Computed values

r²SCAN+rVV10 gives the etch step *RuOCl + *Cl → RuOCl2(g) (the Ru is an adatom, and takes Cl from the terrace) on Ru(0001) + 6.0 Cl nm⁻² (terrace) (cell area 1.01 nm²) (remark: the saddle may be that of another motion) a r(Ru-Cl) at the TS, bond formed of 3.56 Å, a Ru-Cl distance at the transition state, a bond that the reaction breaks, shorter of two of 3.10 Å, a Ru-Cl distance at the transition state, a bond that the reaction breaks, longer of two of 3.32 Å and a lower bound on the magnitude of the transition-state imaginary frequency of 51 cm⁻¹.